Simulation summary

Within WC, Sc$_{3}$CuO (Cmcm, no. 63) (uniaxial strain ∥ [100]: +2%, transverse dimensions constant) is found to have a calculated energy band gap of 0.0 eV.
Cu5Ge (C2/m) (-3.6% biaxial strain in the (100) plane) was studied in r2SCAN meta-GGA, where its lattice parameter a equals 8.330 Å, its b lattice parameter equals 3.559 Å, its c-axis length equals 4.934 Å, its mass density equals 9.273 g/cm^3, its average nearest-neighbor distance equals 2.444 Å and its minimum first-shell coordination distance d$_{min}$ of Cu equals 2.432 Å.
Within r2SCAN meta-GGA, GaAl4BAs6 (P3m1) is found to have a stiffness matrix element C33 of 174.3 GPa, a stiffness matrix element C44 of 43.25 GPa, a ν$_{VRH}$ of 0.251, an estimated Vickers hardness (empirical correlation) of 7.196 GPa, a longitudinal acoustic velocity (polycrystalline average) of 5.894 km s⁻¹ and a S-wave velocity of the polycrystalline material of 3.398 km s⁻¹.
HfNi$_{4}$Cd (F$\bar{4}$3m, no. 216) was studied in SevenNet-l3i5 (machine-learned potential) (remark: without LO-TO splitting), where its highest optical phonon frequency at Γ equals 329 cm^-1.
LuNiPb (P6$_{3}$mc, no. 186) (under an applied pressure of 4 GPa) was studied in r2SCAN meta-GGA, where its average volume per atom equals 20 Å^3/atom.
Within DFT (PBEsol), Nb$_{4}$W$_{3}$Mo$_{2}$ (P$\bar{3}$m1, no. 164) is found to have a min. optical phonon freq. at Γ (imag. as negative) of 109.3 cm^-1.
Within r2SCAN meta-GGA, Cd$_{2}$SeTe (P$\bar{4}$m2, no. 115) (ε_[100] = +3%, uniaxial) is found to have an average volume per atom of 32 Å^3/atom.
C$_{16}$H$_{4}$Cl$_{4}$N$_{4}$ (P$\bar{1}$, no. 2) (under an applied pressure of 2 GPa) was studied in r2SCAN+D3(BJ) (remark: doubtful), where its reciprocal of the direction-averaged inverse hole effective mass equals 1.576 mₑ.
Within rVV10, 1T-TiTe$_{2}$ (P$\bar{3}$m1, no. 164) is found to have a density of states within about 0.2 eV of the Fermi energy of 0.520 states/eV per atom and a mean Fermi velocity ⟨v$_{F}$⟩ of 3.741 10⁵ m/s.
Cu$_{3}$Ag$_{3}$Sn$_{2}$In$_{2}$ (Pm, no. 6) was studied in r2SCAN+SOC, where its density of states within about 0.2 eV of the Fermi energy equals 0.328 states/eV per atom.
Within r2SCAN meta-GGA, Ni$_{4}$In$_{2}$SnSb (Pm, no. 6) is found to have an E$_{f}$ of -0.1 eV per atom.
NbRh$_{2}$ (Fd$\bar{3}$m, no. 227) (lattice fixed to that of NbCo$_{2}$) was studied in HSE12, where its B$_{0}$ equals 642 GPa.
Within SevenNet-l3i5 (machine-learned potential), ZrMn$_{2}$P$_{2}$ (I4/mmm, no. 139) (remark: doubtful: it relaxed to a cell whose proportions differ from the given one's by over 8%; without LO-TO splitting) is found to have a highest optical phonon frequency at Γ of 397 cm^-1.
Within DFT (PBEsol), Pb$_{3}$Zn$_{3}$S$_{2}$Se$_{4}$ (P3m1, no. 156) is found to have an average volume per atom of 28 Å^3/atom.
SiC (P2$_{1}$/m, no. 11) (under an applied pressure of 2.5 GPa) was studied in r2SCAN meta-GGA, where its density of states within about 0.2 eV of the Fermi energy equals 0.135 states/eV per atom.
Ca2SnO4 (I4/mmm) was studied in RPA@r2SCAN, where its E$_{f}$ equals -2.6 eV per atom.
Within HSE06 hybrid DFT, Y$_{3}$Mn$_{2}$In$_{3}$ (P$\bar{6}$2m, no. 189) is found to have a magnetic moment per atom of 1.1 Bohr magnetons per atom.
Within DFT (PBEsol), Sc$_{2}$YAlN$_{4}$ (P4mm, no. 99) (lattice fixed to that of Sc$_{2}$InAlN$_{4}$) is found to have a density of states within about 0.2 eV of the Fermi energy of 0.023 states/eV per atom.
Within DFT-LDA, Hf$_{3}$V$_{4}$N$_{7}$ (C2/m, no. 12) is found to have a density of states within about 0.4 eV of the Fermi energy of 0.349 states/eV per atom.
Within r2SCAN meta-GGA, Y6As2SbBi3 (C2/m) (at 3 GPa) is found to have a lattice parameter a of 18.67 Å, a b lattice parameter of 4.265 Å, a c-axis length of 8.587 Å, a mass density of 7.157 g/cm^3, an average nearest-neighbor distance of 2.957 Å and a minimum first-shell coordination distance d$_{min}$ of Sb of 3.013 Å.
Within r2SCAN meta-GGA, SnGe$_{2}$SiS$_{8}$ (P$\bar{4}$, no. 81) (lattice fixed to that of SnGe$_{2}$SiSe$_{8}$) is found to have a median optical transition energy E$_{med}$ of 5.922 eV.
Within MACE-MPA-0 (machine-learned potential), Ba$_{2}$CuAsBi (Cmc2$_{1}$, no. 36) (remark: without LO-TO splitting) is found to have a highest optical phonon frequency at Γ of 202 cm^-1.
V$_{2}$CrTe$_{6}$ (C2/m, no. 12) was studied in rev-vdW-DF2 (remark: doubtful), where its E$_{f}$ equals -0.3 eV per atom.
Within r2SCAN meta-GGA, Ba$_{2}$CdAs$_{2}$ (Ibam, no. 72) (sheared by +3% between the [001] and [010] axes) is found to have a strain-induced change in total energy of 1.415 meV atom⁻¹ and a shearing stress of 0.458 GPa.
Within r2SCAN+D3(BJ), TeAsCl (P3m1) is found to have a stiffness matrix element C33 of 36.83 GPa, a stiffness matrix element C44 of 14.51 GPa and a ν$_{VRH}$ of 0.242.
V$_{3}$Mn$_{4}$Ga (Pmmm, no. 47) was studied in rVV10 (remark: doubtful), where its density of states within about 0.2 eV of the Fermi energy equals 0.603 states/eV per atom, its DOS spin polarization near E$_{F}$ equals -65.34 %, its modulus of rigidity (Hill average) equals 106.8 GPa, its modulus of elasticity (Hill average) equals 273.1 GPa, its largest atomic spin magnetic moment equals 0.982 μB and its MCA energy (positive for easy-axis anisotropy) equals -0.007 meV atom⁻¹.
Pb$_{7}$SnSe$_{8}$ (Fm$\bar{3}$m, no. 225) was studied in HSE06 hybrid DFT, where its lattice parameter a equals 12.30 Å, its mass density equals 7.851 g/cm^3, its average nearest-neighbor distance equals 3.064 Å, its minimum first-shell coordination distance d$_{min}$ of Se equals 3.044 Å and its d$_{max}$ from Se to its first coordination shell equals 3.107 Å.
YAuSnS$_{3}$ (Cmcm, no. 63) was studied in DFT (PBEsol), where its E$_{f}$ equals -1.0 eV per atom.
Within DFT (PBEsol), Al$_{2}$InGa$_{5}$As$_{7}$Sb (Pm, no. 6) (ε_[001] = -0.5%, uniaxial) is found to have a strain-induced change in total energy of 0.226 meV atom⁻¹ and a σ (uniaxial, tension positive) of -0.555 GPa.
Sr$_{4}$TeSe$_{3}$ (Imma, no. 74) was studied in PET-MAD-S 1.6+D3(BJ) (machine-learned potential), where its modulus of rigidity (Hill average) equals 28.64 GPa, its modulus of elasticity (Hill average) equals 70.34 GPa, its highest Γ-point phonon frequency of the simulation cell equals 170.5 cm^-1, its energy difference ΔE with respect to the P4/mmm ordered configuration equals -1.878 meV atom⁻¹, its ν$_{VRH}$ equals 0.228 and its longitudinal acoustic velocity (polycrystalline average) equals 4.178 km s⁻¹.
C8H28F10N4O2Ti2 (P21/c) was studied in PBEsol+U (remark: not the ground state), where its calculated energy band gap equals 1.3 eV.
Within SCAN+rVV10, TaSn3S5Te3 (P3m1) is found to have a density of states within about 0.4 eV of the Fermi energy of 0.536 states/eV per atom.